First-principles data

- Sn3ZnO4 (Pmm2, #25): DFT-LDA harmonic average of the effective mass of holes over crystal directions 0.675 mₑ, shear modulus (VRH average) 21.86 GPa, E_Hill 54.63 GPa
- H2YGaO4 (Pm, #6): GGA-PBE (remark: doubtful) harmonic average of the effective mass of holes over crystal directions 2.829 mₑ
- B4P3N (P-43m, #215): DFT-LDA harmonic average of the effective mass of holes over crystal directions 0.275 mₑ
- SnGeSSe (Pm), sheet, 4 layers: rVV10 harmonic average of the effective mass of holes over crystal directions 0.457 mₑ
- HfTiCl8 (P2, #3): PBE+D3(BJ) (remark: doubtful) harmonic average of the effective mass of holes over crystal directions 2.050 mₑ
- beta-PbO (Pbcm), sheet, 2 layers: r2SCAN+rVV10 (remark: doubtful) harmonic average of the effective mass of holes over crystal directions 2.542 mₑ
- α-anhydrous magnesium chloride (R-3m, #166), 2D form, 3 layers: PBE+D3(BJ) harmonic average of the effective mass of holes over crystal directions 5.915 mₑ
- ZrSn2Se3S3, 2D form: r²SCAN harmonic average of the effective mass of holes over crystal directions 0.342 mₑ, mixing energy relative to isostructural ZrSn2S6 and ZrSn2Se6 sheets -5.530 meV/atom
- V2MoO8 (P2, #3): DFT-LDA harmonic average of the effective mass of holes over crystal directions 1.849 mₑ
- In3GaTe4 (Pm), sheet, 1 layer: PBE+D3(BJ) harmonic average of the effective mass of holes over crystal directions 3.979 mₑ
- MgHg3S4 (P3m1, #156): r2SCAN+D4 harmonic average of the effective mass of holes over crystal directions 0.190 mₑ, shear modulus (VRH average) 15.31 GPa, E_Hill 42.34 GPa, single-crystal elastic constant C11 81.47 GPa, single-crystal elastic constant C12 52.70 GPa, single-crystal elastic constant C13 44.97 GPa
- MgZnCl4 (C2/m): GLLB-SC (remark: doubtful) harmonic average of the effective mass of holes over crystal directions 1.451 mₑ